Calculated properties

[r2SCAN] YMgIn2 (space group P4/mmm): C_abs/V of a small sphere in water (400–700 nm) = 14 μm²/μm³, C_abs/V of a small sphere in water (700–1350 nm) = 4.4 μm²/μm³